Computed values

| formula | symmetry | method | mean atomic volume [Å³/atom] |
|---|---|---|---|
| monoclinic Gd2GaAlO6 | P2_1/c, No. 14 | HSE06 | 10.8 |
| Ba6Sr4V6O25 | P3 | r²SCAN | 17.1 |
| tetragonal SrRh2Ge2 | I4/mmm, No. 139 | r²SCAN | 19.1 |
| MgIn10Se10S6 | R3m | r2SCAN+rVV10 | 25.6 |
| tetragonal TlAuS2 | P42_12, No. 90 | HSE06 | 26.3 |
| CaNi5Pt42 | P-6m2 | r²SCAN | 15.1 |
| monoclinic K3SnPo3 | P2_1/c, No. 14 | r2SCAN+rVV10 | 41.8 |
| rhombohedral Sr5MgAl2(BO3)6 | R-3, No. 148 | r²SCAN | 10.9 |
| rhombohedral SrSnS2 | R-3m, No. 166 | r2SCAN+rVV10 | 26.1 |
| triclinic LiTl11Pa4F32 | P1, No. 1 | PBE0 | 19.4 |
| orthorhombic CaInN | Pmma, No. 51 | r²SCAN | 19.5 |
| cubic Zr6Pd16Al7 | Fm-3m, No. 225 | r²SCAN | 16.1 |